Computed values

At the transition-state theory on HSE06-D3(BJ)//r²SCAN+rVV10 level, Mo(CO)6 adsorbed on a full inhibitor layer of trimethoxy(phenyl)silane (bound by SiPh(OMe)3 + H* → SiC8H11O2* + CH4O; 1.8 per nm²), less one molecule per cell, on OH-terminated amorphous Al2O3 (7.2 OH nm⁻²) (1.11 nm² periodic slab, gas held at 10 Pa) (remark: not checked against measurements; one patch of a glass that a learned potential made; the slab has a lower form; with estimated vibrations) shows a log10 of the equilibrium fractional coverage by the intact molecule, ignoring reactions (250 °C) of -5.3.
According to transition-state theory on ωB97M-V//r²SCAN+rVV10, H2O adsorbed on a full inhibitor layer of butylphosphonic acid (bound by BuPO3H2 + OH* → PC4H10O3* + H2O; 1.4 per nm²) on amorphous WO3 slab with a surface OH density of 4.1 per nm², modeling the native oxide on tungsten (1.46 nm² periodic slab, gas held at 10 Pa) (remark: r2SCAN+rVV10 missed its lab check on layers' densities and losses; one patch of a glass that a learned potential made) has a log10 of the equilibrium fractional coverage by the intact molecule, ignoring reactions (250 °C) of -7.1.
According to transition-state theory on r²SCAN+rVV10, dicarbonyl(methylcyclopentadienyl)(nitrosyl)molybdenum adsorbed on a full inhibitor layer of bis(dimethylamino)dimethylsilane (bound by SiMe2(NMe2)2 → SiC4H12N* + C2H6N*; 1.1 per nm²) on clean TiN(100) (1.78 nm² periodic slab, gas held at 10 Pa) (remark: not checked against measurements; it binds more strongly between the inhibitors; with estimated vibrations) has a log10 of the equilibrium fractional coverage by the intact molecule, ignoring reactions (250 °C) of -1.7.
At the transition-state theory on rev-vdW-DF2//r²SCAN+rVV10 level, bis(ethylcyclopentadienyl)ruthenium adsorbed on hydroxylated hexagonal La2O3(0001), with 10.0 OH per nm² (1.20 nm² cell, gas at 10 Pa) (remark: not checked against measurements; the slab has a lower form; the surface has many forms, and lower ones may exist) shows a log10 of the equilibrium fractional coverage by the intact molecule, ignoring reactions (250 °C) of -6.8.
At the transition-state theory on ωB97M-V//r²SCAN+rVV10 level, dicarbonyl(methylcyclopentadienyl)(nitrosyl)molybdenum adsorbed on a full inhibitor layer of bis(dimethylamino)dimethylsilane (bound by SiMe2(NMe2)2 + H* → SiC4H12N* + C2H7N; 2.1 per nm²), less one molecule per cell, on OH-terminated amorphous SiO2 (4.1 OH nm⁻²) (1.45 nm² periodic slab, gas held at 10 Pa) (remark: not checked against measurements; one patch of a glass that a learned potential made; the reference layer relaxed to a lower form; the slab has a lower form; with estimated vibrations) shows a log10 of the equilibrium fractional coverage by the intact molecule, ignoring reactions (250 °C) of -6.3.
According to transition-state theory on rev-vdW-DF2//r²SCAN+rVV10, bis(hexafluoroacetylacetonato)copper adsorbed on a full inhibitor layer of aniline (bound by aniline → C6H6N* + ½ H2; 5.4 per nm²) on clean (111) surface of copper (1.48 nm² periodic slab, gas held at 10 Pa) (remark: not checked against measurements; crowded by its periodic images; with estimated vibrations) has a log10 of the equilibrium fractional coverage by the intact molecule, ignoring reactions (250 °C) of -6.3.
At the transition-state theory on HSE06-D3(BJ)//r²SCAN+rVV10 level, tetrakis(ethylmethylamido)hafnium adsorbed on 4H-SiC(0001), with one H on each top Si atom (1.56 nm² cell, gas at 10 Pa) (remark: not checked against measurements; on the hexagonally stacked one of this polytype's two terraces) shows a log10 of the equilibrium fractional coverage by the intact molecule, ignoring reactions (250 °C) of -7.6.
According to transition-state theory on rev-vdW-DF2//r²SCAN+rVV10, bis(ethylcyclopentadienyl)ruthenium adsorbed on a full inhibitor layer of aniline (bound by aniline → C6H6N* + ½ H2; 3.5 per nm²) on 0.50 ML O/W(110) in the (2×1) phase (3-fold hollow sites) (1.70 nm² periodic slab, gas held at 10 Pa) (remark: not checked against measurements; with estimated vibrations) has a log10 of the equilibrium fractional coverage by the intact molecule, ignoring reactions (250 °C) of -10.9.